Simulation summary

Within RPBE, hydrogen migration along a Σ5 [001](210) symmetric tilt grain boundary of bcc-W (remark: the same calculation in r2SCAN missed its lab check) is found to have an E(substitutional H) − E(most stable H state there) of 0.35 eV and an energy penalty for interstitial occupancy by H relative to its most stable state there of 0.00 eV.
H diffusion along the Σ5 (001) twist grain boundary in fcc Rh was studied in PBEsol (remark: the same calculation in r2SCAN missed its lab check), where its E(substitutional H) − E(most stable H state there) equals 1.14 eV and its energy penalty for interstitial occupancy by H relative to its most stable state there equals 0.00 eV.
Within r²SCAN, hydrogen grain-boundary diffusion along the CSL Σ5 (210)[001] symmetric tilt boundary in face-centred cubic copper (remark: this method missed its lab check) is found to have an E(substitutional H) − E(most stable H state there) of 0.27 eV and an energy penalty for interstitial occupancy by H relative to its most stable state there of 0.00 eV.